Simulation summary

Compound & Symmetry & Case & Theory & Remark & Result \\
\hline
rhombohedral TiTaV2O6 & R3 & neutral Li interstitial defect, 40 atoms/cell & r2SCAN & - & maximum host-atom displacement Δr_max 0.229 Å \\
MoSi3C4 & Cm & - & r2SCAN & - & unit-cell parameter a 10.60 Å; unit cell dimension b 3.058 Å; c-axis length 5.518 Å; theoretical density 4.290 g/cc; mean nearest-neighbor separation 1.892 Å; angle β between the conventional lattice vectors a and c 98.87 ° \\
W2Mo2Si6GeC9 & Pm & close pair & PBEsol & - & mean density of states in a window of roughly ±0.4 eV centred on E_F 0.376 states/eV per atom \\
monoclinic HfTiGe4 & C2/m & Zr atom occupying a Ti lattice site, substitution level 1/6 & HSE06 & - & mean density of states in a window of roughly ±0.4 eV centred on E_F 0.394 states/eV per atom \\
monoclinic Fe2P2O7 & C2/m & neutral O vacancy defect (site 3 of 3), 33-atom cell, chemical potentials of the pure elements & mBEEF & doubtful: it includes the strain energy of another functional's geometry & defect formation enthalpy ΔH_f 3.74 eV \\
(010) monoclinic TaNbN surface & P2_1/m & 9.3 Å slab & r2SCAN & - & surface energy σ 2.80 J m-2 \\
monoclinic Hf4ZrS5Se5 & Cm & two-dimensional crystal, 2 ML & vdW-DF-C09 & doubtful & IP 5.76 eV \\
Zr2AlN & R-3m & - & r2SCAN & - & mean atomic volume 16.4 Å3/atom \\
tetragonal Ta4W & I4/m & - & r2SCAN & - & mean density of states in a window of roughly ±0.2 eV centred on E_F 0.998 states/eV per atom \\
W4Mo5 & I4/mmm & (110) surface, 20.0 Å film & vdW-DF-C09 & - & workfunction 4.38 eV \\
(001) γ-MnO2 surface & C2/m & 6.0 Å slab & r2SCAN & not the ground state & net magnetization 1.00 μB per atom \\
MgNiSi3 & I4mm & neutral Si vacancy (5-fold site), 25-atom cell & revTPSS & - & mean density of states in a window of roughly ±0.4 eV centred on E_F 0.375 states/eV per atom \\